DFT results

Within r²SCAN, Ba8InSn2 (space group C2/m) is found to have a density of electronic states at ε$_F$ of 0.32 per eV per atom.
Al1 Ca1 Pd1 Sr1 (space group No. 160) was studied in r2SCAN+rVV10, where its density of electronic states at ε$_F$ equals 0.72 per eV per atom.